{"formula": "B-Ta2O5", "sg": "C2/c", "case": "Ga on Ta's site", "xc": "HSE06 hybrid DFT", "remark": "a charge may not be stable", "E_ZPL (electron capture, initial charge -1) [eV]": 3.49, "Franck–Condon relaxation energy on electron trapping by the -1 charge state [eV]": 1.82, "⟨ħω⟩ (e⁻ capture, initial q = -1) [meV]": 50, "lower bound on the Huang–Rhys factor S for electron capture in charge state -1": 36.5, "classical electron capture barrier ΔEb (initial charge -1) [eV]": 0.38, "vertical emission energy for radiative electron capture by the -1 state [eV]": 1.66}
{"formula": "the gas-phase dissociative electron attachment e⁻ + (CH2SiH3)2 → SiH3CHCH2SiH3⁻ + H", "case": "parent molecule: 1,4-disilabutane", "xc": "B2GP-PLYP-D3(BJ)//ωB97X-D3(BJ)", "remark": "not checked against measurements", "0 K thermochemical threshold energy [eV]": 3.00}